Simulation summary

When NiNaSiO<sub>4</sub> in P2<sub>1</sub>2<sub>1</sub>2<sub>1</sub> is calculated with r2SCAN meta-GGA, the magnetic moment is 0.00 Bohr magnetons per atom. When a sheet of Bi2S3 is calculated with rSCAN, the theoretical VBM–CBM gap is 1.37 eV. We ran DFT (PBEsol) on Pt2NiCuAl5 in P3m1 (at 3 GPa) and found that its density of electronic states g(E) within roughly 0.2 eV on either side of the Fermi level is 0.486 states/eV per atom. When Pb<sub>3</sub>Se<sub>2</sub>Te in I4/mmm is calculated with DFT (PBEsol) (remark: without LO-TO splitting), the highest-frequency Γ mode without LO–TO splitting is 117 cm^-1.